Simulation summary

crystal	symmetry	case	method	remark	result
KBaHg₂Pb₂	P-6m2	-	GGA-PBE	-	D_calc 8.14 g/cm³; energy relative to competing phases 43 meV per atom; E_coh per atom 1.84 eV atom⁻¹; DOS at the Fermi level 0.50 per eV per atom
LuSF	Pnma	temperature: 300	Boltzmann equation in PET-MAD, on a structure that the potential relaxed and DFT didn't	-	ratio of coherences' conductivity κ_C to total lattice thermal conductivity at 300 K (Boltzmann equation, machine-learned force field) 6 %; proportion of heat-carrying phonon scattering due to 4-phonon interactions at 300 K (Peierls-Boltzmann equation, machine-learning force field) 4 %; phonon MFP at 50% of cumulative κ_L at 300 K from the Boltzmann transport equation with an MLIP 24.7 nm
Zr3MoSb2	P-4m2	-	GGA-PBEsol	-	net magnetization 0.00 μ_B/atom
K₂YScO₄	P2/m	-	r2SCAN meta-GGA	without LO-TO splitting	top zone-centre optical mode 532 1/cm
SrCd₃Ge	I4mm	-	r2SCAN meta-GGA	-	D_calc 6.65 g/cm³; energy relative to competing phases -6 meV per atom; E_coh per atom 2.15 eV atom⁻¹; DOS at the Fermi level 0.25 per eV per atom
ScRhH₂	P4/mmm	-	PBEsol with the coupling to phonons	-	electronic heat capacity coefficient γ_el 6.06 mJ/(mol K²)
Ba₂CuSbI₂	R3m	-	r2SCAN+rVV10	-	ΔH_f -1.38 eV atom⁻¹
CaMgNH	P3m1	gap: G0W0	the Bethe-Salpeter equation (on r2SCAN's bands, from G0W0's gap)	-	calculated excitation energy of the lowest bright exciton (using the G0W0 quasiparticle gap) 3.73 eV
spinel MgRh₂O₄	Fd-3m	-	DD-r2SCANH with spin-orbit coupling	-	calculated band gap 3.30 eV
SnSb₂Te	R-3m	spin-paired calculation	r2SCAN+rVV10	-	calculated band gap 0.00 eV
Sc2GaO3(BO3)	P21/m	-	r2SCAN meta-GGA	-	ΔH_f -3.09 eV atom⁻¹
MgBe₂Cl₆	C222	-	r2SCAN meta-GGA	-	D_calc 2.05 g/cm³; energy relative to competing phases 58 meV per atom; E_coh per atom 3.66 eV atom⁻¹